AlO4Ta (Cmc2_1) by r2SCAN+rVV10 (remark: doubtful: it includes the strain energy of another functional's geometry) → enthalpy of formation -3.02 eV atom⁻¹
(100) CoNiSi4 surface (Pmmn), 5.7 Å thick film by DFT (PBEsol) → WF 4.97 eV
Cu3InO2 (P2) by DFT (PBE) (remark: without LO-TO splitting) → top zone-centre optical mode 626 cm^-1
InGa3AlP5 (R3m), (11-20) surface, 7.8 Å film by DFT (r2SCAN) → ionization potential 5.68 eV